Simulation summary

Hf4S3Se4Te, 2D sheet by PBEsol (remark: doubtful: it includes the strain energy of another functional's geometry) -> mixing energy relative to isostructural Hf4S3Se5 and Hf4S3Te5 sheets 2.387 meV/atom